Computed values

Calculations on a Zn atom (neighbours O at 1.93, 1.93, 2.15 and 2.27 Å; H at 1.80 Å; nearest metal Zn at 2.96 Å; 1.8 Å from the defect) at interstitial H (charge 0; as H on metal; nearest metals Zn at 1.8 Å, Zn at 1.8 Å, Zn at 2.5 Å, Zn at 2.6 Å and Ga at 2.8 Å) in a-InGaZnO₄ (low density, 5.53 g/cc) with HSE06 on r2SCAN geometries (remark: a learned potential made the glass; the structure isn't a minimum in HSE06; this form is never the stable one in HSE06) yield a net s spin on the atom (in its PAW sphere) of -0.004 electrons, a net p spin on the atom (in its PAW sphere) of 0.021 electrons and a net d spin on the atom (in its PAW sphere) of 0.040 electrons.